Simulation summary

amorphous In-Ga-Zn oxide (In:Ga:Zn = 4:2:3), O atom (bonded to 1 In, 1 Ga and 1 Zn; 3.19 Å from the defect) at an O vacancy (charge 0; the missing O was bonded to 3 In and 1 Zn; nearest metals In at 1.9 Å, In at 2.2 Å, Zn at 2.3 Å, In at 2.3 Å and Zn at 3.2 Å) by r²SCAN (remark: such values missed their lab check; a learned potential made the glass; it may ionize in a larger cell) → ¹⁷O C_Q 5.18 MHz, EFG asymmetry parameter η 0.50
bare silicon (001) wafer surface, 2×1 reconstructed, reaction GeH3Cl(g) → GeH3* + Cl* (dissociative adsorption; the two halves go to facing atoms of two dimer rows) at whichever two nearby dimer atoms give the lowest path (bare Si and bare Si), 2.36 nm² surface cell by RPBE//r2SCAN+rVV10 (remark: not checked against measurements; a state with two lone dangling bonds may have a lower, spin-polarized form) → product energy referenced to the separated reactants -1.54 eV
Al₃Li [Pm3̄m, no. 221], Li-rich by 0.2 at.% by PBEsol + dilute-defect thermodynamics (remark: the same calculation in r2SCAN missed its lab check on diffusion in compounds) → effective activation energy for Al vacancy-mediated diffusion at 300 °C (formation + migration) 1.60 eV, Ea = E_f + Em for diffusion mediated by Al antisite-vacancy pairs at 300 °C, effective value 2.16 eV, Ea = E_f + Em for diffusion mediated by Li antisite-vacancy pairs at 300 °C, effective value 1.77 eV, effective activation energy for divacancy-mediated diffusion at 300 °C (formation + migration) 2.12 eV, apparent activation energy for interstitial-mediated diffusion at 300 °C, Al interstitial, formation plus migration 2.58 eV, apparent activation energy for interstitial-mediated diffusion at 300 °C, Li interstitial, formation plus migration 2.15 eV
low-density a-InGaZnO₄ (ρ = 5.24 g/cm³), O atom (bonded to 2 In, 1 Ga and 1 Zn at 1.83 to 2.36 Å), quenched sample no. 3, free of defects by LAK on r2SCAN geometries (remark: such values missed their lab check; a learned potential made the glass) → ¹⁷O C_Q -2.20 MHz
gaseous SiF2(OSiMe3)⁺, singlet, rearranged, cation of: difluoro(trimethylsiloxo)silicon by ωB97X-D3(BJ) → zero-point vibrational energy 3.345 eV
ruthenium monosilicide [Pm3̄m, no. 221], Va_Ru by RPBE (remark: the same calculation in r2SCAN missed its lab check on diffusion in compounds) → diffusion energy barrier 3.65 eV, diffusion activation energy Q, E_f + Em, stoichiometric composition at 300 °C 4.31 eV
Ni(iPr-dad)2 adsorbed on Ni-terminated δ-Ni2Si(100) (axes b < a < c), iPr-dad: 1,4-diisopropyl-1,4-diazabutadiene by optB88-vdW//rev-vdW-DF2 (remark: the same calculation in rev-vdW-DF2 missed its lab check on binding energies) → adsorption Gibbs free energy ΔG_ads(T, p) at T = 200 °C and p = 10 Pa, harmonic approximation -0.77 eV, adsorption Gibbs free energy ΔG_ads(T, p) at T = 300 °C and p = 10 Pa, harmonic approximation -0.44 eV, adsorption Gibbs free energy ΔG_ads(T, p) at T = 400 °C and p = 10 Pa, harmonic approximation -0.11 eV
zinc monoxide [P6₃mc, no. 186], I3 (T2) stacking fault on (0001) by PBEsol on r2SCAN geometries → potential energy offset for electrons across the fault, cation-face side minus anion-face side -0.142 eV
AlH2(acac) adsorbed on Al-terminated RuAl(100), acac: acetylacetonate by r2SCAN+rVV10//rev-vdW-DF2 (remark: the same calculation in rev-vdW-DF2 missed its lab check) → adsorption energy E_ads (negative = bound) -3.06 eV, formation energy relative to Al(s), CH₄(g), H₂O(g) and H₂(g) 1.87 eV
gas-phase dissociative electron attachment e⁻ + ZnEt2(py) → ZnEt(py)⁻ (as loosely held pieces) + C2H5, py: pyridine by B2GP-PLYP-D3(BJ)//ωB97X-D3(BJ) (remark: not checked against measurements) → thermodynamic threshold energy at 0 K 2.15 eV
amorphous Si₃N₄ film surface with NH₂ and NH site densities of 4.3 and 4.3 nm⁻², respectively, reaction N-H* + HfCl4 → N-HfCl3* + HCl at a full inhibitor layer of 1,2,4-triazole (bound by triazole + NH2* → C2H2N3* + NH3; 3.4 per nm²), less one molecule per cell,, 1.16 nm² supercell by optB88-vdW//r2SCAN+rVV10 (remark: not checked against measurements; its edge-sharing tetrahedra may be unusually reactive; one patch of a glass that a learned potential made; the slab has a lower form) → ΔEr for forming the adsorbed products from the non-interacting reactants 0.21 eV, energy of the separated products relative to the separated reactants 0.50 eV
clean Mo(110) surface, reaction [C4H9S]* + Mo(NMe2)4 → NMe2* + [C4H9S]Mo(NMe2)3 (Mo(NMe2)4 = tetrakis(dimethylamido)molybdenum) at a full inhibitor layer of butanethiol (bound by BuSH → C4H9S* + ½ H2; 5.9 per nm²), surface cell area 1.54 nm², p = 10 Pa by transition-state theory on rev-vdW-DF2//r2SCAN+rVV10 (remark: not checked against measurements; an inhibitor lifts off the surface, over an unknown barrier; from a constrained structure, not a true saddle; the final products' energy is unknown; with estimated vibrations) → log10 of the site-normalized net reaction rate in s⁻¹ at 150 °C, with competing channels neglected -86.8, log10 of the site-normalized net reaction rate in s⁻¹ at 250 °C, with competing channels neglected -71.3, log10 of the site-normalized net reaction rate in s⁻¹ at 350 °C, with competing channels neglected -60.7
the reactant complex of the gas-phase reaction MoCl5 + Si(OH)(NH2)3 → Mo(OSi(NH2)3)Cl4 + HCl, doublet; second reactant: a molecular model of a silanol on nitride; surface modeled: silicon nitride by r2SCAN-D4//ωB97X-D3(BJ) (remark: not checked against measurements) → 298 K enthalpy referenced to the isolated reactants -76.5 kJ/mol
clean (100) surface of TiN, reaction [C4H10O3Si]H* + MoO2Cl2 → [C4H10O3Si]MoOCl2(OH)* at a full inhibitor layer of butyltrihydroxysilane (bound by Si(nBu)(OH)3 → SiC4H11O3* + ½ H2; 5.6 per nm²), less one molecule per cell,, surface cell area 1.78 nm², p = 10 Pa by transition-state theory on rev-vdW-DF2//r2SCAN+rVV10 (remark: not checked against measurements; from a constrained structure, not a true saddle; the rate leaves out the wait in a deeper state, so may be far too fast; the top may be a constrained point on the way into the layer; with estimated vibrations) → Arrhenius activation energy for reaction from the adsorbed state (400 °C) 0.80 eV, log10[k(400 °C)/s⁻¹] for the adsorbed precursor state reacting 8.8, log10 of the rate constant of the reverse reaction in s⁻¹ at 400 °C 5.4, log10 of the site-normalised forward rate (s⁻¹) at 400 °C, reverse step neglected -0.9
AlP [F-43m], Si on P's site at the intrinsic stacking fault on (111), charge -1, relative to its site in the bulk on the polar fault's lower-energy side by HSE06 on r2SCAN geometries (VASP) (remark: not checked against measurements; uncertain by about 0.005 eV from the potential step across the fault) → E_site (hexagonal stacking, 0.4 Å from the fault midplane toward the anion face) 0.014 eV, site energy ΔE in a hexagonal (h) stacking environment, 2.8 Å from the centre of the planar defect towards the cation-terminated face 0.054 eV, relative defect energy ΔE at a cubic (k) site 3.6 Å from the fault mid-plane towards the anion-polar face -0.010 eV
the gas-phase dissociative ionization e⁻ + VOCl3 → VOCl2⁺ + Cl + 2 e⁻ by CCSD(T)//ωB97X-D3(BJ) (remark: not checked against measurements; some of this molecule's thresholds have a large triples correction) → thermodynamic threshold energy at 0 K 13.14 eV
Re(0001) with a terrace F coverage of 1.0 nm⁻², etch step *Re + *F → ReF(g) (the Re is an adatom, and takes F from the terrace), 1.05 nm² surface cell by r2SCAN+rVV10 (remark: not checked against measurements; a higher saddle may lie on the way; the open-shell product is less sure) → effective barrier including desorption, defined as the largest rise from any state to a later state 7.14 eV
Gd/Nb-codoped Hf₀.₅Zr₀.₅O₂ in the antipolar Pbca phase, 12.5 cation% Gd and 12.5 cation% Nb, stress-free, Hf₁₂Zr₁₂Gd₄Nb₄O₆₄ SQS supercell, one configuration by HSE06 on r2SCAN+rVV10 geometries (remark: not checked against measurements) → energy above the polar orthorhombic phase (Pca2_1) -3.1 meV per formula unit
clean W(110) surface, Cl atom (bonded to 3 W of the surface) of reacted SiHCl3 (split into Cl2HSi (on W) and Cl (on W)), adsorbed at a surface density of 0.88 × 10¹⁴ per cm² by PBEsol ΔSCF on r2SCAN+rVV10 geometries (remark: not checked against measurements; other products may be lower) → Cl 2p3/2 BE shift (after adding the work function of the surface without adsorbates, reference: Cl attached to Si in SiHCl₃ vapor) -1.98 eV
nickel [Fm3̄m, no. 225], Pd_Ni by PBEsol (remark: the same calculation in RPBE missed its lab check) → one third of the trace of the isotropic elastic dipole tensor, Tr(P)/3 (positive if the defect expands the lattice) 7.0 eV
gaseous NBr3, name: nitrogen tribromide by ωB97X-D3(BJ) → zero-point vibrational energy 0.149 eV
reaction Si(CH₃)₃(OSi(OH)₃) + HCl → SiCl(CH₃)₃ + Si(OH)₄ in aqueous solution, purely implicit solvation in pure water, undissociated molecules at 1 M by PBE0-D3(BJ)/SMD//B3LYP-D4 (remark: checked against only a few measurements) → reaction free energy at 25 °C -13.9 kJ/mol
interfacial Ti at coincident Mo(110)/Ru(0001), solute coverage 1 atom per 1.05 nm², 15:16 coincidence cell, 24.7° rotation, Ru strained 3% and 0.9% by r²SCAN (remark: this method missed its lab check; an idealized interface, with no sites tried inside the Ru) → change in ideal work of separation per segregant atom, Rice-Wang thermodynamic model, segregant on the Mo fracture surface (negative if embrittling) 0.03 eV, change in work of separation per unit area (solute on the Mo fracture surface) 0.00 J m⁻²
a-In–Ga–Zn–O with cation ratio In:Ga:Zn = 2:1:2, O atom (bonded to 2 Ga and 2 Zn; 3.65 Å from the defect) at interstitial H (charge +1; as a hydroxyl; nearest metals Ga at 2.3 Å, Zn at 2.5 Å, In at 2.5 Å, Ga at 2.6 Å and Zn at 2.9 Å) by LAK on r2SCAN geometries (remark: such values missed their lab check; a learned potential made the glass) → ¹⁷O C_Q 3.80 MHz
gas-phase ion-pair formation e⁻ + P(tBu)Cl2 → PCl2⁻ + tBu⁺ + e⁻ by CCSD(T)//ωB97X-D3(BJ) (remark: not checked against measurements) → thermodynamic threshold energy at 0 K 8.02 eV
hydroxylated (101) face of α-cristobalite SiO₂ with 4.9 OH nm⁻² present as single silanols, band of the antisymmetric C-H stretch of CH2 bonded to C and Si (mixed with the antisymmetric C-H stretch of CH2 bonded to two C; one mode per cell) at the reacting site after the step O-H* + Si(nPr)(OMe)3 → O-Si(nPr)(OMe)2* + MeOH, cell area 1.6 nm² by PBEsol (remark: not checked against measurements; the product may have lower forms; rough, from few k-points) → integrated IR absorption intensity per cell, summed over both in-plane polarisations 12 km/mol
D024 ZrPt₃, r²SCAN geometry by r2SCAN + SOC + Boltzmann transport with a constant mean free path (remark: the same calculation in r2SCAN missed its lab check; so anisotropic that a polycrystal's value can lie far from the mean) → nH(295 K) from the magnitude of the mean Hall coefficient 1.10 ×10²² cm⁻³, Hall mobility μH at 295 K per nanometer of mean free path 0.823 cm2/V·s
As substituting for S in free-standing monolayer 1T-HfS₂ by HSE06 (remark: a lower bound, as the guest's own compounds aren't counted; not checked against measurements) → neutral defect formation energy under Hf-rich conditions, with μ_As referenced to solid As 0.55 eV, neutral defect formation energy under S-rich conditions, with μ_As referenced to solid As 3.21 eV
an adatom of Al on free-standing monolayer 2H-WSe2 by HSE06 (remark: such sites, shapes and spins missed their lab check) → net spin magnetic moment (q = +1) 0.0 μ_B, d(Al–Se) to the nearest neighbour at q = +1 2.76 Å, Δz of Al above the outermost atomic plane (q = +1) 1.96 Å, Bader charge of Al for the defect in charge state +1 0.88 e, net spin magnetic moment (q = 0) 1 μ_B, d(Al–Se) to the nearest neighbour at q = 0 2.69 Å
CH₃N(CH₃)CH₂CN(CH₃)CH₃ on Co(0001) by optB88-vdW//rev-vdW-DF2 (remark: the same calculation in rev-vdW-DF2 missed its lab check) → formation energy taking CH₄(g), NH₃(g) and H₂(g) as reference states 4.88 eV
clean Cu(111) surface, RuO4 adsorbed on a full inhibitor layer of pivalic acid (bound by tBuCOOH → C5H9O2* + ½ H2; 3.4 per nm²), 1.48 nm² supercell by transition-state theory on rev-vdW-DF2//r2SCAN+rVV10 (remark: not checked against measurements; the inhibitors move aside, over an unknown barrier; with estimated vibrations) → activation energy for molecular desorption from the Arrhenius equation at 250 °C 2.29 eV, log10(k_des/s⁻¹) for molecular desorption at 150 °C -10.3, log10(k_des/s⁻¹) for molecular desorption at 250 °C -5.1, log10(k_des/s⁻¹) for molecular desorption at 350 °C -1.5
AlH(N(CH₃)₂) on the Al-terminated Al₃Ta(110) surface by optB88-vdW//rev-vdW-DF2 (remark: the same calculation in rev-vdW-DF2 missed its lab check) → formation energy relative to Al(s), CH₄(g), NH₃(g) and H₂(g) 0.36 eV